* MgZnAl4O8 (Amm2): DFT-PBEsol onset of strong absorption (10 per μm) 5.493 eV, reflectance at 589 nm 9.785 %, refractive index at 589 nm 1.910, extinction coefficient at 589 nm 0.000, refractive index at 193 nm 2.180, extinction coefficient at 193 nm 0.242
* BaAgPSe4 (I-4), on the lattice of BaAgPS4: mBJ onset of strong absorption (10 per μm) 2.668 eV, reflectance at 589 nm 20.05 %, refractive index at 589 nm 2.618, extinction coefficient at 589 nm 0.091, refractive index at 193 nm 1.999, extinction coefficient at 193 nm 1.238